Calculated properties

HSE06 run on 3C-silicon carbide, vanadium substituting for Si, 3C polytype, charge -1, spin 1, about Td symmetry, nucleus: C with 3 Si at 1.85 Å and 1 V at 2.02 Å, 2.02 Å from the atom with the most spin, mean of 4 alike finished: isotropic ¹³C hyperfine coupling constant = -13.4 MHz, dipolar part of the ¹³C hyperfine interaction, (A∥ − A_iso)/2 = 0.51 MHz, atomic spin population (Voronoi partitioning) = -0.001 electrons, Ns↑ − Ns↓ in the atom's PAW sphere = -0.004 electrons, integrated p spin density inside the atomic PAW sphere = -0.021 electrons
PBEsol on HSE06 geometries run on diamond (carbon), substitutional Li (LiC), charge +1, spin 1, about C3v symmetry, nucleus: C with 4 C at 1.54 to 1.55 Å, 2.36 Å from the atom with the most spin, mean of 3 alike (remark: may be spin-contaminated) finished: isotropic ¹³C hyperfine coupling constant = 11.0 MHz, dipolar part of the ¹³C hyperfine interaction, (A∥ − A_iso)/2 = 2.56 MHz, atomic spin population (Voronoi partitioning) = 0.037 electrons